Task: estimate the r2SCAN+rVV10 result for Cl3IrLa3 [I4132, no. 214].
Answer: magnetic moment per atom 0.00 μB per atom

Task: estimate the r2SCANh result for Au2BaS2 [I41/amd, no. 141].
Answer: magnetic moment per atom 0.00 μB per atom

Q: What does r2SCAN+rVV10 give for Bi3SbSe6 [R-3m, no. 166]?
A: The magnetic moment per atom is 0.00 μB per atom.

Task: estimate the r2SCAN meta-GGA result for Cu2InTh2 [P4/mbm, no. 127].
Answer: magnetic moment per atom 0.00 μB per atom

Q: What does r2SCAN meta-GGA give for Ti3Al7 [Cmmm]?
A: The magnetic moment per atom is 0.00 μB per atom.

Q: What does r2SCAN+U give for Cu8PdAl15O32 [C2/m] (remark: the magnetic order is undecided)?
A: The magnetic moment per atom is 0.12 μB per atom.

Task: estimate the r2SCAN meta-GGA result for Ge4Mn3RuY2 [P-4m2, no. 115].
Answer: magnetic moment per atom 0.31 μB per atom

Task: estimate the r2SCAN+rVV10 result for Tb2AgZn [P4/mmm] (remark: 4f moments left out).
Answer: magnetic moment per atom 0.00 μB per atom

Q: What does r2SCAN+rVV10 give for Br2CdCl2Tl2 [Ama2, no. 40]?
A: The magnetic moment per atom is 0.00 μB per atom.

Q: What does r2SCAN meta-GGA give for CoMgNi [Imma, no. 74]?
A: The magnetic moment per atom is 0.69 μB per atom.

Task: estimate the HSE06 hybrid DFT result for Nd2O4 [C2/m, no. 12] (remark: 4f moments left out).
Answer: magnetic moment per atom 0.00 μB per atom

Q: What does r2SCAN meta-GGA give for AuSc6Zn5 [Cmmm, no. 65]?
A: The magnetic moment per atom is 0.00 μB per atom.